* OH adsorbed on Ir(211) precovered with 1.6 hfac per nm², 1.82 nm² cell, hfac: hexafluoroacetylacetonate: rev-vdW-DF2 shortest bond from adsorbate O to surface Ir 2.10 Å, O-H bond length within the adsorbate 0.98 Å